{"compound": "PH2 adsorbate on Cu(111)", "method": "rev-vdW-DF2", "shortest bond from adsorbate P to surface Cu [Å]": 2.24, "P-H bond length within the adsorbate [Å]": 1.42}